First-principles data

crystal; space group; system; method; remark; result
amorphous In-Ga-Zn oxide (In:Ga:Zn = 1:2:1); -; "O atom (neighbours Ga at 1.77 Å (which has 3 O), Zn at 1.98 Å (4 O), In at 2.10 Å (5 O); 3.03 Å from the defect) at an O vacancy (charge 0; the missing O was bonded to 1 In and 2 Ga; nearest metals Ga at 1.6 Å, In at 1.9 Å, Ga at 2.4 Å, Zn at 2.8 Å and In at 3.6 Å), 1 eV broadening, energy scale calibrated to ZnO's measured peak"; r2SCAN with half a core hole; "such values missed their lab check; a learned potential made the glass"; "oxygen K-edge photoabsorption onset (defined by σ reaching 0.25 Mb) 531.56 eV; center of gravity of the O K-edge absorption from 528 to 548 eV 539.04 eV; energy position of peak 1 of 3 in the O K-edge X-ray absorption near-edge structure 533.0 eV; photon energy of O K-edge absorption peak 2 of 3 537.8 eV; E_peak (O K-edge absorption, peak 3 of 3) 546.3 eV"
bcc Mo Σ3 (111)[1-10] symmetric tilt grain boundary containing Ta solute; -; substituting for Mo 2.9 Å from the boundary plane, one solute atom per 0.69 nm²; r2SCAN; this method missed its lab check; segregation energy relative to a substitutional site in bulk Mo (negative = favorable segregation) 0.08 eV
zinc-blende SiGe; F-43m; Zn on Si's site, an ordered alloy, charge -1, spin 1/2, about Cs symmetry, nucleus: Ge with 3 Si at 2.38 to 2.39 Å and 1 Zn at 2.50 Å, with the most spin; DD-PBE0 on HSE06 geometries; probably depends on the cell's size; Voronoi spin population of the atom 0.169 electrons
gaseous S(OH)(OtBu); -; name: (tert-butoxo)(hydroxo)sulfur; PBE0-D3(BJ)//ωB97X-D3(BJ); not checked against measurements; "vertical IP 8.45 eV; adiabatic ionisation potential (AIP) 7.82 eV; EA_ad (rearranged anion structure) 1.30 eV; E(neutral) − E(anion) at the rearranged anion geometry 2.14 eV"